HSE06 run on Pt2Ni8Ga [C2/m], (110) surface, 10.4 Å film (remark: doubtful) finished: electron work function = 4.37 eV
HSEsol run on BiSb2GaSe6, sheet (remark: doubtful) finished: E_vac − E_VBM = 5.72 eV